DFT-HSE06 run on Zn4O3Te [I-42m] finished: theoretical direct band gap = 1.426 eV
r2SCAN+SOC run on Hf2Ti2NbN5 [R-3m] finished: volume per atom = 11 Å^3/atom
vdW-DF run on alpha-N [Pa-3] finished: effective mass of electrons = 1.93 m0
PET-OMat-S (machine-learned potential) run on BaSrSi4 [P6/mmm] finished: formation energy from the elements = -0.3 eV/atom